DFT results

Sn4SSeTe2 (space group Pm); rev-vdW-DF2; atomic volume 29.2 Å3/atom
O₈PbSi₂Sn (space group Pmmm); DFT-PBE; atomic volume 11.0 Å3/atom